At the DFT-r2SCAN level, Sc₄PdPt (Pmc2₁, no. 26) shows a bulk modulus of 89 GPa.
According to r²SCAN+U, NaFeGa₄O₈ (Pm, no. 6) has a bulk modulus of 176 GPa.